{"compound": "dissociation of adsorbed SiHC(CH3)(NCH3)2 into adsorbed SiC(CH3)(NCH3)2 and H on Co(0001)", "method": "harmonic transition-state theory on r2SCAN+rVV10//rev-vdW-DF2", "remark": "the same calculation in rev-vdW-DF2 missed its lab check on barriers; its magnetic state may differ from rev-vdW-DF2's", "log10(k_f/s⁻¹) at 200 °C": 12.2, "log10(k_f/s⁻¹) at 300 °C": 12.4, "log10(k_f/s⁻¹) at 400 °C": 12.5, "lg(k_rev/s⁻¹) at 300 °C, site-normalised, unit coverages": 4.3}
{"compound": "reaction Ru(dmbd)(CO)3* → Ru(dmbd)(CO)2* + CO* on Ru(0001) precovered with 7.5 CO per nm²", "system": "1.59 nm² cell, dmbd: 2,3-dimethylbutadiene", "method": "harmonic transition-state theory on optB88-vdW//rev-vdW-DF2", "remark": "the same calculation in rev-vdW-DF2 missed its lab check on clean surfaces' barriers; may be too fast, as any rise to the separated fragments isn't counted", "log10(k_f/s⁻¹) at 200 °C": 11.5, "log10(k_f/s⁻¹) at 300 °C": 11.8, "log10(k_f/s⁻¹) at 400 °C": 12.0, "log10 of the reactive sticking coefficient at 300 °C, neglecting site blocking by the layer": 0.0}